First-principles data

compound, system, theory, remark, Gibbs free energy of the product complex relative to the separated reactants at 25 °C [kJ/mol]
the aqueous cleavage of the Sn-N bond of Sn(OH)3-NHSn(OH)3 (a cluster model of the oxidised surface of a nitride of Sn) by HF2⁻, "3 further explicit waters, etchant at 1 mol/L, a path on which the metal first binds the new group", ωB97M-V/C-PCM//B3LYP-D4, "this method missed its lab check; includes the metal's uptake of water; the metal may hold too few waters; forms with a further bridge, which can be much lower, were left out", -135.2
aqueous cleavage of the Si-O bond of SiF2-O in the ring SiF2O(SiH2O)2 (a cluster model of strained SiO2) by water, "3 further explicit waters, in pure water, associative path", ωB97M-V/C-PCM//B3LYP-D4, this method missed its lab check, 5.6
Si-Si bond-breaking attack of OH⁻(aq) on the SiF3-SiH3 cluster model of silicon, "3 further explicit waters, etchant at 1 mol/L, associative path", r²SCAN-D4/SMD//B3LYP-D4, this method missed its lab check, -175.5
silicon–carbon bond scission by the HF2⁻ ion in water for SiC or SiCO modeled as the cluster SiF3-CH2SiH3, "3 further explicit waters, etchant at 1 mol/L, associative path", r²SCAN-D4/SMD//B3LYP-D4, this method missed its lab check, -93.2
aqueous-phase NH3 attack cleaving the B–O linkage of a B(OH)2-OSi(OH)3 cluster representing borosilicate glass, "3 further explicit waters, etchant at 1 mol/L, associative path", PBE0-D3(BJ)/SMD//B3LYP-D4, this method missed its lab check, 10.7
the aqueous cleavage of the Ge-Si bond of GeH(SiH3)(OH)-SiH3 (a cluster model of SiGe) by OH⁻, "3 further explicit waters, etchant at 1 mol/L, associative path", ωB97M-V/C-PCM//B3LYP-D4, this method missed its lab check, -5.5
"aqueous cleavage of the Sn-O bond of Sn(OH)3-OGa(OH)2(H2O) (a cluster model of an oxide of In, Ga, Zn or Sn, such as IGZO or ITO) by oxalic acid", "3 further explicit waters, etchant at 1 mol/L, a path on which the metal first binds the new group", ωB97M-V/SMD//B3LYP-D4, "this method missed its lab check; includes the metal's uptake of water; the metal may hold too few waters; forms with a further bridge, which can be much lower, were left out", -93.0
the aqueous cleavage of the Si-Si bond of SiH3-SiH3 (a cluster model of silicon) by F⁻ with NH4⁺, "3 further explicit waters, etchant at 1 mol/L, its parts already together, associative path", LC-ωPBE-D3(BJ)/SMD//B3LYP-D4, this method missed its lab check, -27.1
the aqueous cleavage of the Si-N bond of Si(NHSiH3)2(NH2)-NH2 (a cluster model of silicon nitride) by water (helped by H3PO4), "3 further explicit waters, etchant at 1 mol/L, associative path", ωB97M-V/SMD//B3LYP-D4, this method missed its lab check, -68.8
reaction of the F⁻ anion with Ge(OH)3–SiH3 (model compound for SiGe) that cleaves the Ge–Si linkage in water, "3 further explicit waters, etchant at 1 mol/L, associative path", ωB97M-V/C-PCM//B3LYP-D4, this method missed its lab check, -18.3
aqueous cleavage of the Si-O bond of Si(OH)3-OB(OH)3⁻ (a cluster model of borosilicate glass) by water (helped by H3PO4), "3 further explicit waters, etchant at 1 mol/L, associative path", ωB97M-V/SMD//B3LYP-D4, this method missed its lab check, -9.8
HF2⁻ attack on Si(OSiH3)2(SiH3)–H (molecular model of native silicon oxide) in water with rupture of the Si–H bond, "3 further explicit waters, etchant at 1 mol/L, associative path", r²SCAN-D4/SMD//B3LYP-D4, this method missed its lab check, -95.8
"splitting of the silicon–nitrogen bond of SiF2-NH in the SiF2NH(SiH2NH)2 ring, a molecular model of silicon nitride, through H3O⁺-mediated acid hydrolysis in water", "3 further explicit waters, etchant at 1 mol/L, associative path", PBE0-D3(BJ)/SMD//B3LYP-D4, this method missed its lab check, -50.8
"H2NCH2CH2NH2-assisted aqueous reaction Si(NH2)3-NH2 + H2O (Si–N cleavage, silicon nitride cluster model)", "3 further explicit waters, etchant at 1 mol/L, associative path", ωB97M-V/C-PCM//B3LYP-D4, this method missed its lab check, -24.4
Si–N bond rupture in the Si(NHSiH3)(OSiH3)(OH)-NHSiH3 cluster model of silicon oxynitride on acid hydrolysis by H3O⁺ in aqueous medium, "3 further explicit waters, etchant at 1 mol/L, associative path", LC-ωPBE-D3(BJ)/SMD//B3LYP-D4, this method missed its lab check, -21.4
Si-H bond breaking by aqueous HF2⁻ etchant on silicon (Si(SiH3)F2-H cluster model), "3 further explicit waters, etchant at 1 mol/L, associative path", ωB97M-V/C-PCM//B3LYP-D4, this method missed its lab check, -115.3